At the r²SCAN+rVV10 level, SmTeI (Pmmn) shows an electron mass within layers of 0.70 m_e, an electron density of states mass of 1.7 m_e, an effective density of conduction states at 300 K of 5.4e+19 per cm³, a distance to the next conduction band of 0.00 eV, a hole mass of 0.59 m_e and a hole mass within layers of 0.40 m_e.
According to r²SCAN+rVV10, Y2GeCl8 (C2/m) has an electron mass within layers of 1.1 m_e, an electron density of states mass of 1.2 m_e, an effective density of conduction states at 300 K of 3.4e+19 per cm³, a distance to the next conduction band of 0.15 eV, a hole mass of 3.1 m_e and a hole mass within layers of 2.5 m_e.